DFT results

We ran SCAN on Sr3Sc4O9 (R-3m) (remark: doubtful: it includes the strain energy of another functional's geometry) and found that its formation energy from the elements is -3.58 eV atom⁻¹.

When Au2 Ga2 Mg1 Sr1 (#164) is calculated with DFT (r2SCAN), the formation energy from the elements is -0.65 eV atom⁻¹.

When TiMoC (P31m) is calculated with hybrid DFT (HSE06) (remark: doubtful: it includes the strain energy of another functional's geometry), the formation energy from the elements is -0.58 eV atom⁻¹.

We ran MS2 on La1 Mg2 Zn3 (#191) (remark: doubtful: it includes the strain energy of another functional's geometry) and found that its formation energy from the elements is -0.19 eV atom⁻¹.

When ordered Hg0.2Zn0.8S0.6Te0.4 (#44) is calculated with DFT (r2SCAN), the formation energy from the elements is -0.64 eV atom⁻¹.

We ran DFT (r2SCAN) on K1 Na2 Sb1 (#225) and found that its formation energy from the elements is -0.59 eV atom⁻¹.

When Sn2CSi (R3m) is calculated with DFT (r2SCAN), the formation energy from the elements is 0.61 eV atom⁻¹.

When ordered HgS0.2Te0.8 (#160) is calculated with DFT (r2SCAN), the formation energy from the elements is -0.18 eV atom⁻¹.

We ran vdW-DF3-opt1 on Au3 Li1 Y4 (#123) and found that its formation energy from the elements is -0.66 eV atom⁻¹.

When Mn1 Rh1 (#221) is calculated with DFT (LDA), the formation energy from the elements is 0.10 eV atom⁻¹.

We ran AM05 on As1 Au2 O8 P1 (#5) (remark: doubtful: it relaxed to a cell whose proportions differ from the given one's by over 8%) and found that its formation energy from the elements is -0.85 eV atom⁻¹.

When In4 O8 Sn1 (#12) is calculated with DFT (LDA) (remark: doubtful: it relaxed to a cell whose proportions differ from the given one's by over 8%), the formation energy from the elements is -1.91 eV atom⁻¹.

We ran hybrid DFT (HSE06) on Mo2 Ta1 Ti1 (#65) and found that its formation energy from the elements is -0.05 eV atom⁻¹.

We ran DFT (LDA) on Fe6Pt4NiPd (I4/mmm) (remark: doubtful: it includes the strain energy of another functional's geometry) and found that its formation energy from the elements is -0.04 eV atom⁻¹.

We ran rev-vdW-DF2 on Al1 As1 N1 Sc1 (#160) (remark: doubtful: it includes the strain energy of another functional's geometry) and found that its formation energy from the elements is -0.84 eV atom⁻¹.

We ran rSCAN on Zr2Si3 (Fdd2) (remark: doubtful: it includes the strain energy of another functional's geometry) and found that its formation energy from the elements is -0.63 eV atom⁻¹.

We ran DFT (r2SCAN) on ordered Al0.25In0.25Ga0.5Sb0.75As0.25 (#8) and found that its formation energy from the elements is -0.28 eV atom⁻¹.

When ordered In0.25Al0.75P0.75As0.25 (#160) is calculated with DFT (PBEsol), the formation energy from the elements is -0.43 eV atom⁻¹.

We ran MACE-MPA-0 (machine-learned potential) on Ag2 Sc3 Zn1 (#123) and found that its formation energy from the elements is -0.32 eV atom⁻¹.

We ran DFT (LDA) on SrPb3S4 (R-3m) and found that its formation energy from the elements is -1.19 eV atom⁻¹.

We ran DFT (r2SCAN) on ordered CuS0.25Se0.25Te0.5 (#156) and found that its formation energy from the elements is -0.12 eV atom⁻¹.

When Mo2 S4 Te2 W1 (#8) is calculated with optB88-vdW (remark: doubtful: it includes the strain energy of another functional's geometry), the formation energy from the elements is -0.78 eV atom⁻¹.

We ran PET-OMat-S (machine-learned potential) on HfTiCu4In2 (P4/mmm) and found that its formation energy from the elements is -0.14 eV atom⁻¹.

When Zr5Hg (P4/mmm) is calculated with MS-PBEl, the formation energy from the elements is -0.12 eV atom⁻¹.

When C4 Hf2 Nb1 Si1 (#156) is calculated with WC (remark: doubtful: it includes the strain energy of another functional's geometry), the formation energy from the elements is -0.05 eV atom⁻¹.

When Ca1 Mg2 Te3 (#63) is calculated with optB88-vdW (remark: doubtful: it includes the strain energy of another functional's geometry), the formation energy from the elements is -1.12 eV atom⁻¹.

When AuNiIn (F-43m) is calculated with rSCAN, the formation energy from the elements is 0.12 eV atom⁻¹.

When ordered GaTe0.25Se0.25S0.5 (#160) is calculated with r2SCAN+D3(BJ), the formation energy from the elements is -0.64 eV atom⁻¹.

We ran hybrid DFT (HSE06) on Nb1 Si6 V1 W1 (#42) (remark: doubtful: it includes the strain energy of another functional's geometry) and found that its formation energy from the elements is -0.43 eV atom⁻¹.

When As2 F1 O4 Tl1 (#12) is calculated with SevenNet-0 (machine-learned potential) (remark: doubtful: it relaxed to a cell whose proportions differ from the given one's by over 8%), the formation energy from the elements is -1.05 eV atom⁻¹.

We ran MS-B86bl on ordered SnS0.25Se0.25Te0.5 (#25) and found that its formation energy from the elements is -0.26 eV atom⁻¹.

We ran DFT (PBEsol) on Mg2Ge2AsP3 (C2) and found that its formation energy from the elements is -0.28 eV atom⁻¹.